r²SCAN gives a Ga atom (with a share of the trapped electrons; neighbours O at 1.91, 1.92 and 2.09 Å; nearest metal In at 2.82 Å; 2.26 Å from the defect) at an O vacancy holding one H (charge -1; as H on metal; the missing O was bonded to 1 In, 1 Ga and 1 Zn; nearest metals In at 1.8 Å, Zn at 2.1 Å, Ga at 2.3 Å, In at 3.2 Å and In at 3.3 Å) in amorphous In-Ga-Zn oxide (In:Ga:Zn = 2:3:1) (remark: a learned potential made the glass; it may ionize in a larger cell; metals trap two of the electrons, and in HSE06 such forms are almost never as stable as charge +1; includes a lasting rearrangement of the glass) a gain of s electrons in the atom's sphere (relative to the same atom without the defect) of 0.23. RPBE gives Ru at the Σ9 (221)[1-10] symmetric tilt grain boundary in fcc Ir (one solute atom per 0.89 nm²) (remark: only its sign in r2SCAN was checked against measurements) a Rice-Wang change in the work of separation per solute atom (negative if embrittling) (solute at its most stable site on either fracture surface) of -0.07 eV. RPBE on r2SCAN+rVV10 geometries predicts that a short-circuited W(110)/Hf0.5Zr0.5O2(001)/W(110) capacitor with a polar Pca2_1 film (8 cation planes thick, ordered alloy, bcc W strained to fit the film, abrupt single-domain model, polarization counted from cubic fluorite, with Ru in place of the metal of the electrode's first plane at its top interface, polarized toward the top interface) (remark: not checked against measurements; an electrode reconstructed) has an out-of-plane electric field in the film (negative if it opposes the polarization) of 4.7 MV/cm. HSE06 on r2SCAN geometries gives an H atom (neighbours Zn at 1.63 Å (which has 4 O), Zn at 1.77 Å (4 O); nearest O at 2.60 and 2.61 Å) at an O vacancy with one H 2.5 Å away (charge -1; as H on metal; the missing O was bonded to 1 Ga and 2 Zn; the metals nearest to the vacant site are Ga at 1.6 Å, Zn at 1.7 Å, Zn at 2.2 Å, Ga at 2.9 Å and Ga at 3.3 Å) in gallium zinc oxide (amorphous, 1 Ga per 1 Zn) (remark: such values missed their lab check, which had only other elements; a learned potential made the glass; metals trap two of the electrons) a quadrupole coupling C_Q of ²H of 0.072 MHz and a field-gradient asymmetry η of 0.24. HSE gives the In–Li complex (In_{Ga}–Li_{Ga}) in β-Ga2O3 (charge -1, spin 1/2, on the Ga site with 4 O at a mean 1.84 Å and the Ga site with 6 O at a mean 2.00 Å, about C1 symmetry) a net spin on all the Ga atoms of -0.01 electrons, a net spin on all the In atoms of 0.00 electrons, a net spin on all the Li atoms of 0.00 electrons and a net spin on all the O atoms of 1.02 electrons. r²SCAN predicts that AlP (space group F-43m) doped with Si to 1.5×10²¹ cm⁻³ (6.25% substitution of Al) (periodic array of neutral dopants, at the undoped r2SCAN lattice, no spin-orbit coupling) (remark: not checked against measurements) has a Fermi level above the conduction band edge (undoped host with as many electrons in rigid bands) of 0.517 eV and a density of states at the Fermi level (undoped host with as many electrons in rigid bands) of 5.4e+21 per eV per cm³. RPBE//rev-vdW-DF2 predicts that the Langmuir–Hinshelwood step H2* + F* → HF* + H* on the (321) surface of Mo precovered with 10.8 F per nm² (1.11 nm² cell) (remark: it binds differently on the clean surface) has an energy of the transition state less that on the clean surface, both relative to the gas of 1.53 eV. PBEsol on rescaled r2SCAN geometries gives the pair of off-center substitutional Cl atoms on Ru sites in hexagonal Ru (P6_3/mmc, no. 194) (96-site supercell, 4.21 Å apart, on lattice sites 4.27 Å apart, sharing no host neighbours, each Cl beside 3 Ru) (remark: the same calculation in r2SCAN missed its lab check on indium's pairs in Cu and Ag; may include binding to the vacancy beside Cl) a binding energy (positive if they attract) of 0.015 eV.